First-principles data

compound; case; method; remark; result
amorphous indium zinc oxide with an atomic In:Zn ratio of 1:5; "metal with a share of the trapped electrons at interstitial H (charge -1; with two electrons trapped on metals)"; LAK on r2SCAN geometries; "such values missed their lab check; a learned potential made the glass; most sites may ionize in a larger cell; some sites include a lasting rearrangement of the glass; most sites are probably less stable than at charge +1"; "average magnitude of C_Q(⁶⁷Zn) over 30 such Zn sites 22.9 MHz; minimum absolute nuclear quadrupole coupling constant C_Q of zinc-67 among 30 sites where that atom is zinc 7.8 MHz; greatest magnitude of C_Q = e²qQ/h for ⁶⁷Zn among 30 sites where the species is Zn 45.6 MHz; variability (1 SD) in the magnitude of the ⁶⁷Zn QCC (C_Q) across 30 Zn-occupied sites 12.1 MHz; mean absolute value of C_Q(Zn-67) over the 6 sites bonded to 2 O 42.9 MHz; mean absolute value of C_Q(Zn-67) over the 24 sites bonded to 3 O 18.0 MHz"
amorphous In-Ga-Zn oxide (In:Ga:Zn = 1:3:2); "nearest metal to an H on metal at an O vacancy holding one H (charge -1; with two electrons trapped on metals)"; HSE06 on r2SCAN geometries; "such values missed their lab check; a learned potential made the glass; some sites may ionize in a larger cell; some sites aren't minima in HSE06; some sites include a lasting rearrangement of the glass; most sites are probably less stable than at charge +1"; "average magnitude of C_Q(⁶⁷Zn) over 9 such Zn sites 26.6 MHz; minimum absolute nuclear quadrupole coupling constant C_Q of zinc-67 among 9 sites where that atom is zinc 11.5 MHz; greatest magnitude of C_Q = e²qQ/h for ⁶⁷Zn among 9 sites where the species is Zn 40.5 MHz; variability (1 SD) in the magnitude of the ⁶⁷Zn QCC (C_Q) across 9 Zn-occupied sites 8.1 MHz"
amorphous indium gallium zinc oxide with an atomic ratio of In:Ga:Zn = 2:1:3; metal with a share of the trapped electrons at an O vacancy (charge 0); LAK on r2SCAN geometries; "such values missed their lab check; a learned potential made the glass; some sites may ionize in a larger cell; some sites include a lasting rearrangement of the glass"; "average magnitude of C_Q(⁶⁷Zn) over 7 such Zn sites 24.5 MHz; minimum absolute nuclear quadrupole coupling constant C_Q of zinc-67 among 7 sites where that atom is zinc 9.0 MHz; greatest magnitude of C_Q = e²qQ/h for ⁶⁷Zn among 7 sites where the species is Zn 45.3 MHz; variability (1 SD) in the magnitude of the ⁶⁷Zn QCC (C_Q) across 7 Zn-occupied sites 12.7 MHz"